DFT results

amorphous HfO2 with 6.7 OH per nm², surface Hf atom (bonded to 6 O, and to F of the adsorbate; 3.3 Å below the adsorbate-free surface's top heavy atom) beside intact adsorbed CH2F2, coverage 0.84 per nm² by HSE06 ΔSCF on r2SCAN+rVV10 geometries (remark: its lab check passed, but had no case like this; one small patch, and a learned potential made the glass; its calibration, in a metal, may not carry over; less sure for a transition metal in a compound) → Hf 4f7/2 BE (vs. E_vac of the adsorbate-free surface, one-point calibration to experiment) 20.86 eV